Calculated properties

| Compound | System | Method | Remark | Highest stable charge [e] | Lowest stable charge [e] |
|---|---|---|---|---|---|
| tetragonal barium metatitanate | substitutional Mo impurity at the Ti site | HSE06 hybrid DFT | the perfect host is probably unstable at 0 K; a further charge may be stable | 2 | -3 |